Calculated properties

HSE06 run on α-Al2O3 (space group R-3c), Cr on Al's site, charge -1, spin 2, about C1 symmetry, nucleus: Cr with 6 O at 1.97 to 2.20 Å, part of the defect and with the most spin (remark: transition-metal guests' couplings missed their lab check; the orbital term is left out, and may be large) finished: smallest-magnitude principal value of the ⁵³Cr hyperfine tensor = 22.4 MHz, intermediate-magnitude principal value of the ⁵³Cr hyperfine tensor = 27.4 MHz, ⁵³Cr hyperfine tensor eigenvalue with the largest absolute value = 45.9 MHz, core contribution to the hyperfine constant A_iso(⁵³Cr) = 51.5 MHz